hybrid DFT (HSE06) predicts that an interstitial silver atom in rhombohedral LAO (R$\bar{3}$c, rhombohedral) (remark: a further charge may be stable; a lower state may be missing; the guest may have taken a host atom's site; this method missed its lab check) has a lowest charge state that is stable of -1 e.
DD-RSH-CAM gives a tungsten substitutional on antimony in stibnite antimony sulfide (Wyckoff position 4c, coordinated by 5 S at an average distance of 2.70 Å) (remark: the carriers may be the host's own) a lowest charge state that is stable of -2 e.
r2SCAN with HSE06 band edges gives Ce on Al's site in Al7BN8 (Cm) (an ordered alloy, on the 4b site with 4 N neighbours at a mean 1.90 Å) (remark: the carriers may be the host's own; a charge may not be stable; not checked against measurements) a lowest charge state that is stable of -2 e.
hybrid DFT (HSE06) gives a rhenium substitutional on beryllium in wurtzite beryllia (remark: a further charge may be stable) a lowest charge state that is stable of -5 e.